SnPtSe4 (C2/m), sheet, 2 layers | DFT-PBE | computed band gap 0.6 eV
rutile TiO2, N_O defect, substitution level 1/16 | PBE0 (remark: doubtful) | computed width of the largest electronic gap close to EF 2.914 eV | net spin magnetic moment per cell 1 μB [lab value: undoped TiO2 (rutile, P42/mnm): band gap 3.02 eV (indirect)]
W3MoGeSi7 (Pmm2) | LAK | DOS near EF (about ±0.4 eV) 0.097 states/eV per atom
ordered Ga0.875Al0.125As (No. 6), As_Ga⁰ defect (site 5 of 5), 32-atom simulation cell | HSE06@PBE | computed width of the largest electronic gap close to EF 0.611 eV | computed highest occupied to lowest unoccupied eigenvalue gap 0.611 eV
HfSnO4 (No. 65), (100) face, 13.6 Å slab | SevenNet-0+D3(BJ) (machine-learned potential) | surface energy σ 1.2 J/m²
Chevrel-phase BaMo6S8, V_Mo⁰ defect, 30-atom simulation cell | BLYP (remark: doubtful: the average over energy may be far from the value at the Fermi level itself, and can even change the other way) | DOS near EF (about ±0.4 eV) 0.457 states/eV per atom
WMoCuAl5 (No. 123), Co_W defect, substitution level 1/4 | DFT-PBE | DOS near EF (about ±0.4 eV) 0.228 states/eV per atom
hcp Ge, (0001) face, 12.5 Å slab | DFT-PBEsol | surface energy σ 0.6 J/m² [lab value: Ge (Fd-3m): surface energy 1.06 J/m² ({111} implied)]